* BaLaNO in R3m, +1.5% biaxial strain in the (10-10) plane: MACE-MPA-0 (machine-learned potential) (remark: without LO-TO splitting) maximum zone-center phonon frequency (no LO-TO splitting) 404 1/cm
* Lu2TeS in R3m, on the lattice of Sc2TeS: PET-MAD-S 1.6 (machine-learned potential) (remark: without LO-TO splitting) maximum zone-center phonon frequency (no LO-TO splitting) 337 1/cm
* WO3 in P4/nmm, +3% shear strain between [001] and [110]: optB88-vdW (remark: without LO-TO splitting) maximum zone-center phonon frequency (no LO-TO splitting) 997 1/cm
* NbRh₂Al₃ in P4/mmm: PBEsol (remark: without LO-TO splitting) maximum zone-center phonon frequency (no LO-TO splitting) 397 1/cm